DFT results

r2SCAN+rVV10 run on Br3I3Na (space group Cm) finished: mass per unit volume = 4.29 g/cc, energy above the convex hull of competing phases = 28 meV per atom, E_coh = 1.95 eV per atom
r2SCAN meta-GGA run on BaNNbO2 (space group P4mm) finished: mass per unit volume = 6.26 g/cc, energy above the convex hull of competing phases = 25 meV per atom, E_coh = 6.31 eV per atom